First-principles data

## amorphous InGaZnO4 quenched at 270 K/ps, O atom (bonded to 1 In, 1 Ga and 1 Zn; 2.77 Å from the defect) at an O vacancy holding one H (charge -1; as H on metal; the missing O was bonded to 2 In, 1 Ga and 1 Zn; nearest metals Zn at 1.8 Å, In at 1.8 Å, Ga at 1.9 Å, In at 2.7 Å and Ga at 3.3 Å)
r²SCAN results
remark: not checked against measurements; a learned potential made the glass; it may ionize in a larger cell; metals trap two of the electrons, and in HSE06 such forms are almost never as stable as charge +1; includes a lasting rearrangement of the glass; without the cell's charged background, about 0.2 eV higher per unit of positive charge; with the core hole its sign may differ
O 1s XPS binding energy shift (initial-state approximation) referenced to the mean of all O sites in the defect-free film: 0.03 eV
change in the atom's initial-state O 1s binding energy on introducing the defect: 0.08 eV